First-principles data

SrCa2YPd (P4/mmm), neutral Ca vacancy (site 2 of 2), 30-atom cell; PBEsol; density of states N(E) averaged over approximately E$_F$ ± 0.4 eV 0.948 states/eV per atom
L21 MnNi$_2$Sb, neutral vacancy on the antimony sublattice (V$_{\mathrm{Sb}}$), supercell of 32 atoms; PBEsol; density of states N(E) averaged over approximately E$_F$ ± 0.4 eV 0.633 states/eV per atom; spin polarization near E$_F$ -14.19 %; largest atomic spin magnetic moment 3.671 Bohr magnetons